DFT results

| compound | symmetry | system | theory | remark | result |
|---|---|---|---|---|---|
| (100)-oriented VLaLiO4 surface | P4/nmm | film 7.6 angstroms in thickness | DFT-r2SCAN | - | electronic DOS in a window of about ±0.2 eV centered on the Fermi energy 0.184 states/eV per atom; largest single-site spin moment (m_max) 0.779 μB |
| BP | - | thin (10-10)-oriented layer, ~8 Å thick, outermost B replaced by In | DFT-PBEsol | - | electronic DOS in a window of about ±0.2 eV centered on the Fermi energy 0.368 states/eV per atom |
| Mo2WTa | Fm-3m | - | r²SCAN+rVV10 | - | electronic DOS in a window of about ±0.2 eV centered on the Fermi energy 0.426 states/eV per atom; mean Fermi speed 7.773 10⁵ m/s |
| Ni2Ge3 | P-3m1 | - | optB88-vdW | - | electronic DOS in a window of about ±0.2 eV centered on the Fermi energy 0.537 states/eV per atom |
| (11-20)-oriented AlCuAg surface | R3m | film 4.3 angstroms in thickness | DFT-PBE | - | electronic DOS in a window of about ±0.2 eV centered on the Fermi energy 0.636 states/eV per atom |
| (0001)-oriented Cs surface | P63/mmc | film 17.6 angstroms in thickness | DFT-PBEsol | - | electronic DOS in a window of about ±0.2 eV centered on the Fermi energy 1.254 states/eV per atom |
| ReWSe4 | P-1 | atomically thin sheet, 2-layer | DFT-PBE | doubtful: the cells may differ in a second way, such as a distortion that only some of them made, so their differences needn't come from the stated change | electronic DOS in a window of about ±0.2 eV centered on the Fermi energy 0.200 states/eV per atom |
| delta′-NbN | P63/mmc | - | r²SCAN+rVV10 | - | electronic DOS in a window of about ±0.2 eV centered on the Fermi energy 0.299 states/eV per atom; mean Fermi speed 4.238 10⁵ m/s |
| (100)-oriented TiHfN surface | Cmmm | film 13.9 angstroms in thickness | DFT-PBE | - | electronic DOS in a window of about ±0.2 eV centered on the Fermi energy 0.632 states/eV per atom |
| CuScSi | - | thin (10-10)-oriented layer, ~11 Å thick, indexed on the ordered crystal's axes | DFT-PBE | - | electronic DOS in a window of about ±0.2 eV centered on the Fermi energy 0.293 states/eV per atom |
| (10-11)-oriented Cu4Ni surface | R-3m | film 6.5 angstroms in thickness | DFT-PBEsol | - | electronic DOS in a window of about ±0.2 eV centered on the Fermi energy 0.596 states/eV per atom |
| W3Mo | R-3m | (0001) surface, 5.5 Å film | DFT-r2SCAN | - | electronic DOS in a window of about ±0.2 eV centered on the Fermi energy 0.838 states/eV per atom |
| rammelsbergite (NiAs2) | Pnnm | (100) surface, 7.0 Å film | DFT-r2SCAN | - | electronic DOS in a window of about ±0.2 eV centered on the Fermi energy 0.461 states/eV per atom |
| Sc2InN3 | - | thin (10-10)-oriented layer, ~11 Å slab cut parallel to {211} of the cubic parent structure, with As occupying the outermost N sites | DFT-PBE | - | electronic DOS in a window of about ±0.2 eV centered on the Fermi energy 0.258 states/eV per atom |
| (100)-oriented Ru2YSi2 surface | I4/mmm | film 8.3 angstroms in thickness | DFT-r2SCAN | doubtful: the average over energy may be far from the value at the Fermi level itself, and can even change the other way | electronic DOS in a window of about ±0.2 eV centered on the Fermi energy 0.690 states/eV per atom |
| Fe | - | (111) film, about 12 Å thick, with Mo for the outermost Fe | DFT-PBEsol | doubtful | electronic DOS in a window of about ±0.2 eV centered on the Fermi energy 0.834 states/eV per atom; spin polarisation of the electronic states near the Fermi level 14.68 %; largest single-site spin moment (m_max) 2.353 μB |
| TaMoS2Se2 | Pm | - | PBE+D3(BJ) | - | electronic DOS in a window of about ±0.2 eV centered on the Fermi energy 0.536 states/eV per atom |
| (0001)-oriented C40 TaSi2 surface | - | film 11.0 angstroms in thickness | DFT-r2SCAN | - | electronic DOS in a window of about ±0.2 eV centered on the Fermi energy 0.684 states/eV per atom |
| (110)-oriented AlAgPtCo surface | F-43m | film 8.6 angstroms in thickness | DFT-PBEsol | doubtful | electronic DOS in a window of about ±0.2 eV centered on the Fermi energy 0.946 states/eV per atom; largest single-site spin moment (m_max) 1.537 μB |
| TiSi | Cmmm | - | revPBE | - | electronic DOS in a window of about ±0.2 eV centered on the Fermi energy 0.604 states/eV per atom; mean Fermi speed 4.417 10⁵ m/s |
| (100)-oriented C38-type AlMnGe surface | - | film 5.8 angstroms in thickness | DFT-r2SCAN | - | electronic DOS in a window of about ±0.2 eV centered on the Fermi energy 0.478 states/eV per atom; spin polarisation of the electronic states near the Fermi level -33.48 %; largest single-site spin moment (m_max) 3.275 μB |
| Fe2CoAl | P4/mmm | - | DFT-PBEsol | - | electronic DOS in a window of about ±0.2 eV centered on the Fermi energy 0.929 states/eV per atom; mean Fermi speed 2.441 10⁵ m/s; spin polarisation of the electronic states near the Fermi level -58.58 %; Hill shear modulus 61.85 GPa; Hill-averaged Young's modulus 166.7 GPa; elastic stiffness c11 264.8 GPa |
| (110)-oriented AlPdLi2 surface | F-43m | film 6.5 angstroms in thickness | DFT-PBE | doubtful | electronic DOS in a window of about ±0.2 eV centered on the Fermi energy 0.516 states/eV per atom |
| (11-20)-oriented InAg surface | P-6m2 | film 4.9 angstroms in thickness | DFT-PBE | - | electronic DOS in a window of about ±0.2 eV centered on the Fermi energy 0.574 states/eV per atom |
| (110)-oriented PtMnSb surface | F-43m | film 8.7 angstroms in thickness | DFT-PBE | - | electronic DOS in a window of about ±0.2 eV centered on the Fermi energy 0.363 states/eV per atom; spin polarisation of the electronic states near the Fermi level 47.37 %; largest single-site spin moment (m_max) 4.399 μB |
| (001)-oriented Ni2GeSi surface | P21 | film 4.6 angstroms in thickness | DFT-PBE | - | electronic DOS in a window of about ±0.2 eV centered on the Fermi energy 0.417 states/eV per atom |
| (110)-oriented NiFe2 surface | I4/mmm | film 8.6 angstroms in thickness | DFT-PBEsol | - | electronic DOS in a window of about ±0.2 eV centered on the Fermi energy 1.016 states/eV per atom; spin polarisation of the electronic states near the Fermi level -43.09 %; largest single-site spin moment (m_max) 2.835 μB |
| FeSe | P4/nmm | - | DFT (LDA) | doubtful | electronic DOS in a window of about ±0.2 eV centered on the Fermi energy 0.754 states/eV per atom; mean Fermi speed 2.551 10⁵ m/s |
| CoCu | - | (11-20) film, about 7 Å thick, with Ru for the outermost Co | DFT-PBEsol | doubtful | electronic DOS in a window of about ±0.2 eV centered on the Fermi energy 0.991 states/eV per atom |
| ZrBrCl | P4/nmm | - | PW91 | - | electronic DOS in a window of about ±0.2 eV centered on the Fermi energy 1.591 states/eV per atom |
| (001)-oriented Co2P surface | Pnma | film 13.1 angstroms in thickness | DFT-PBE | - | electronic DOS in a window of about ±0.2 eV centered on the Fermi energy 1.181 states/eV per atom |
| (010)-oriented Cr3VB3C surface | Amm2 | film 7.3 angstroms in thickness | DFT (LDA) | doubtful | electronic DOS in a window of about ±0.2 eV centered on the Fermi energy 0.828 states/eV per atom |